1. cubic perovskite strontium zirconate, under 2.5 GPa pressure: LDA (remark: doubtful) hole mass (harmonic mean over directions) 1.189 m_e
2. PdCoB (space group Fmmm): revPBE theoretical band gap 0.0 eV